Computed values

compound & case & theory & remark & quadrupole coupling eQVzz/h of ⁴⁷Ti [MHz] \\
\hline
rutile TiO$_2$ & Al$_{\mathrm{Ti}}$–F$_{\mathrm{O}}$ complex, charge -1, spin 1/2, about C1 symmetry, nucleus: Ti with 6 O at 1.88 to 2.06 Å, 2.89 Å from the atom with the most spin & r2SCAN on HSE06 geometries & not checked against measurements & 17.3 \\